First-principles data

| compound | case | method | remark | atoms-in-molecules (AIM) charge on the Sn undergoing attack [e] | AIM charge on the departing oxygen atom [e] | partial charge (Bader) on the molecule's N [e] | q_Bader(transferred H) [e] |
|---|---|---|---|---|---|---|---|
| SnO2 (amorphous) | reaction Sn-O + NH3 → Sn-NH2 + H-O of one molecule with one Sn-O bond, at one 2.07 Å bond picked as typical, with the attacked Sn bonded to 5 O, and the leaving O to 3 Sn at angles of 113° and 128° to the bond, in the product | r²SCAN+rVV10 | a learned potential made the glass; other bonds change too; the attacked bond doesn't fully break | 2.59 | -1.34 | -1.39 | 0.67 |